Computed values

B3PW91 run on Al7P2Bi3Sb2 (R3m, No. 160) finished: calculated lowest direct band-gap energy E_dir = 0.572 eV
LDA run on Ti3SO5 (P31m, No. 157) finished: calculated lowest direct band-gap energy E_dir = 2.121 eV